We ran HISS on the (010) surface of La3Ni3Ge2 (Cmcm) (10.3 Å film) and found that its computed electronic band gap is 0.00 eV.
When the (100) surface of CaNiAgGe (P4/nmm) (5.9 Å film) is calculated with hybrid DFT (HSE06), the computed electronic band gap is 0.00 eV.
We ran hybrid DFT (HSE06) on Hf$_6$Sn$_2$Ge (P$\bar{6}$2m) and found that its computed electronic band gap is 0.00 eV.
When WRh$_3$ (Pmmn) is calculated with r2SCAN+SOC, the computed electronic band gap is 0.00 eV.
When Cs$_2$Rb$_2$AgAu$_3$S$_2$Se$_2$ (P1) is calculated with DFT-PBEsol (remark: doubtful: it relaxed to a cell whose proportions differ from the given one's by over 8%), the computed electronic band gap is 1.38 eV.
We ran DFT (r2SCAN) on V3Se4 (P63/m) and found that its computed electronic band gap is 0.00 eV.
When Ag2Al2STe3 (P1) is calculated with DFT-PBEsol, the computed electronic band gap is 1.10 eV.
When Ti$_5$RhPd$_4$ (110) (P4/mmm) (d$_{slab}$ = 8.0 Å) is calculated with DFT-PBEsol, the computed electronic band gap is 0.00 eV.